{"compound": "Rb₂ZrCl₄Br₂", "space_group": "I4/mmm, tetragonal", "system": "on the lattice of Rb2TiCl4Br2", "method": "r2SCAN", "mean distance to the nearest neighbour [Å]": 2.754, "mean distance from the Zr site to its 6 nearest neighbours [Å]": 2.517}
{"compound": "TiIr7", "space_group": "Fm-3m", "system": "+2% biaxial strain in the (001) plane, other dimensions held", "method": "r2SCAN", "mean distance to the nearest neighbour [Å]": 2.747, "shortest distance from Ir to its first shell of neighbours [Å]": 2.747, "longest distance from Ir to its first shell of neighbours [Å]": 2.774}
{"compound": "RuCu8", "space_group": "I4/mmm", "system": "on the lattice of RuNi8", "method": "r2SCAN", "mean distance to the nearest neighbour [Å]": 2.456, "mean distance from the Cu site to its 12 nearest neighbours [Å]": 2.493}
{"compound": "TaV₂", "space_group": "I4/mmm, tetragonal", "system": "on the lattice of ZrV2", "method": "r2SCAN", "mean distance to the nearest neighbour [Å]": 2.718, "mean distance from the Ta site to its 14 nearest neighbours [Å]": 2.991}
{"compound": "full-Heusler MnCo₂Sn", "system": "+2.25% shear strain between [110] and [001]", "method": "r2SCAN", "mean distance to the nearest neighbour [Å]": 2.547, "shortest distance from Co to its first shell of neighbours [Å]": 2.544, "longest distance from Co to its first shell of neighbours [Å]": 2.611}
{"compound": "Ga₂S₂Te", "space_group": "Cc, monoclinic", "method": "HSE06", "remark": "doubtful: two programs disagree under PBEsol", "mean distance to the nearest neighbour [Å]": 2.320, "shortest distance from S to its first shell of neighbours [Å]": 2.216}
{"compound": "CdMgSTe", "space_group": "Pmm2, orthorhombic", "system": "-2.25% biaxial strain in the (100) plane, other dimensions held", "method": "r2SCAN", "mean distance to the nearest neighbour [Å]": 2.545, "shortest distance from S to its first shell of neighbours [Å]": 2.447, "longest distance from S to its first shell of neighbours [Å]": 2.564}
{"compound": "WMn₂Pt", "space_group": "P4/mmm, tetragonal", "system": "+1.6% uniaxial strain along [110], other dimensions held", "method": "PBEsol", "mean distance to the nearest neighbour [Å]": 2.622, "shortest distance from Mn to its first shell of neighbours [Å]": 2.622, "longest distance from Mn to its first shell of neighbours [Å]": 2.729}
{"compound": "YAgZnAl₂", "space_group": "I4mm, tetragonal", "system": "on the lattice of YCuZnAl2", "method": "r2SCAN", "mean distance to the nearest neighbour [Å]": 2.578, "mean distance from the Ag site to its 5 nearest neighbours [Å]": 2.495}
{"compound": "YHBr₂", "space_group": "P6₃/mmc, hexagonal", "system": "+2.4% biaxial strain in the (0001) plane, other dimensions held", "method": "r2SCAN+D3(BJ)", "mean distance to the nearest neighbour [Å]": 2.598, "shortest distance from Br to its first shell of neighbours [Å]": 2.939, "longest distance from Br to its first shell of neighbours [Å]": 2.939}
{"compound": "LaZnN", "space_group": "P4₂/mmc, tetragonal", "system": "on the lattice of LaNiN", "method": "r2SCAN", "mean distance to the nearest neighbour [Å]": 2.092, "mean distance from the Zn site to its 2 nearest neighbours [Å]": 1.845}
{"compound": "W₄Ni₃", "space_group": "P6/mmm, hexagonal", "system": "on the lattice of Ta4Ni3", "method": "r2SCAN", "mean distance to the nearest neighbour [Å]": 2.540, "mean distance from the W site to its first shell of neighbours [Å]": 2.887}
{"compound": "tetragonal BaWO₄", "system": "+3% biaxial strain in the (001) plane, other dimensions held", "method": "r2SCAN", "mean distance to the nearest neighbour [Å]": 1.954, "shortest distance from Ba to its first shell of neighbours [Å]": 2.780, "longest distance from Ba to its first shell of neighbours [Å]": 2.905}
{"compound": "Sc₂CSb", "space_group": "P6₃/mmc, hexagonal", "system": "on the lattice of Ti2CSb", "method": "r2SCAN", "mean distance to the nearest neighbour [Å]": 2.356, "mean distance from the Sc site to its 3 nearest neighbours [Å]": 2.197}
{"compound": "MgZrZn", "space_group": "P4/nmm", "system": "+3.6% biaxial strain in the (001) plane, other dimensions held", "method": "r2SCAN", "mean distance to the nearest neighbour [Å]": 2.915, "shortest distance from Zr to its first shell of neighbours [Å]": 2.984, "longest distance from Zr to its first shell of neighbours [Å]": 3.247}
{"compound": "MgCd2Zn5S8", "space_group": "P3m1", "system": "on the lattice of MgCd2Zn5Se8", "method": "r2SCAN", "mean distance to the nearest neighbour [Å]": 2.479, "mean distance from the S site to its 4 nearest neighbours [Å]": 2.522}
{"compound": "Sc6Ga2O", "space_group": "Fm-3m", "system": "on the lattice of Sc6Al2O", "method": "r2SCAN", "mean distance to the nearest neighbour [Å]": 2.397, "mean distance from the Ga site to its 12 nearest neighbours [Å]": 3.121}
{"compound": "CsGaS₂", "space_group": "C2, monoclinic", "system": "on the lattice of CsGaSe2", "method": "r2SCAN", "mean distance to the nearest neighbour [Å]": 2.658, "mean distance from the S site to its 2 nearest neighbours [Å]": 2.314}
{"compound": "Rb₂Zn₂PAs", "space_group": "P6̄m2, hexagonal", "system": "on the lattice of K2Zn2PAs", "method": "r2SCAN", "mean distance to the nearest neighbour [Å]": 2.750, "mean distance from the Rb site to its 12 nearest neighbours [Å]": 3.494}
{"compound": "V₅Mo₂", "space_group": "R3̄m, rhombohedral", "system": "on the lattice of Nb5Mo2", "method": "r2SCAN", "mean distance to the nearest neighbour [Å]": 2.716, "mean distance from the V site to its first shell of neighbours [Å]": 2.951}
{"compound": "3R-WS2", "space_group": "R3m", "system": "+2.4% uniaxial strain along [1-100], other dimensions held", "method": "r2SCAN+D3(BJ)", "mean distance to the nearest neighbour [Å]": 2.408, "shortest distance from W to its first shell of neighbours [Å]": 2.408, "longest distance from W to its first shell of neighbours [Å]": 2.426}
{"compound": "zinc-blende CdTe", "system": "+1.12% shear strain between [001] and [110]", "method": "r2SCAN", "mean distance to the nearest neighbour [Å]": 2.837, "shortest distance from Cd to its first shell of neighbours [Å]": 2.837, "longest distance from Cd to its first shell of neighbours [Å]": 2.843}
{"compound": "Zr₄GaO₂S", "space_group": "P6̄m2, hexagonal", "system": "on the lattice of Zr4GaN2S", "method": "r2SCAN", "mean distance to the nearest neighbour [Å]": 2.419, "mean distance from the O site to its 6 nearest neighbours [Å]": 2.316}
{"compound": "NiAl", "space_group": "Amm2, orthorhombic", "system": "on the lattice of AgAl", "method": "r2SCAN", "mean distance to the nearest neighbour [Å]": 2.386, "mean distance from the Ni site to its first shell of neighbours [Å]": 2.701}